DFT results

Task: estimate the EAM (force field) result for hcp elemental magnesium (+1% biaxial strain in the (0001) plane).
Answer: strain-induced change in total energy 1.271 meV per atom and direction-averaged in-plane stress σip (positive for tension) 0.889 GPa

Task: estimate the MACE-MPA-0 (machine-learned potential) result for wurtzite zinc monosulfide (+2.4% biaxial strain in the (0001) plane).
Answer: strain-induced change in total energy 10.04 meV per atom and direction-averaged in-plane stress σip (positive for tension) 3.170 GPa

Task: estimate the PET-MAD-S 1.6 (machine-learned potential) result for t-zirconium(IV) oxide (+1% uniaxial strain along [001]).
Answer: strain-induced change in total energy 0.952 meV per atom and σ (uniaxial, tension positive) 2.690 GPa

Q: What does PET-OMAD-S (machine-learned potential) give for B3NP2 (P3m1) (+1.5% uniaxial strain along [11-20], other dimensions held)?
A: The strain-induced change in total energy is 2.291 meV per atom and the σ (uniaxial, tension positive) is 5.034 GPa.

Q: What does LDA give for a two-dimensional crystal of zirconium disulphide (-1.5% uniaxial strain along a shortest lattice vector)?
A: The strain-induced change in total energy is 2.210 meV per atom and the uniaxial stress (tension positive) is -1.288 N/m.

Q: What does PET-OMat-S (machine-learned potential) give for ordered Zr0.5Ti0.5Si2 (F222) (+1.12% shear strain between [010] and [100])?
A: The strain-induced change in total energy is 0.571 meV per atom and the shearing stress is 1.003 GPa.

Task: estimate the MACE-MPA-0+D3(BJ) (machine-learned potential) result for ordered Mg0.25Zn0.75O (P3m1) (-2.25% biaxial strain in the (10-10) plane, other dimensions held).
Answer: strain-induced change in total energy 11.94 meV per atom and direction-averaged in-plane stress σip (positive for tension) -7.343 GPa

Q: What does PET-MAD-S 1.6 (machine-learned potential) give for a two-dimensional crystal of GeBi2Te4 (+2% uniaxial strain along a shortest lattice vector, other dimensions held)?
A: The strain-induced change in total energy is 2.155 meV per atom and the uniaxial stress (tension positive) is 1.450 N/m.

Task: estimate the MACE-MPA-0 (machine-learned potential) result for α-tungsten silicide (-1.5% biaxial strain in the (100) plane).
Answer: strain-induced change in total energy 12.48 meV per atom and direction-averaged in-plane stress σip (positive for tension) -9.980 GPa

Task: estimate the PET-OMat-S (machine-learned potential) result for ordered Sn0.25Si0.75 (P-4m2) (+3% biaxial strain in the (001) plane).
Answer: strain-induced change in total energy 15.85 meV per atom and direction-averaged in-plane stress σip (positive for tension) 3.390 GPa

Task: estimate the PBE result for HgZnSeTe (Pmm2) (+1% biaxial strain in the (100) plane, other dimensions held).
Answer: strain-induced change in total energy 1.749 meV per atom and direction-averaged in-plane stress σip (positive for tension) 0.976 GPa

Q: What does PET-OMAD-S+D3(BJ) (machine-learned potential) give for scheelite-type NaO4I (I41/a) (+1.5% biaxial strain in the (001) plane)?
A: The strain-induced change in total energy is 1.314 meV per atom and the direction-averaged in-plane stress σip (positive for tension) is 0.983 GPa.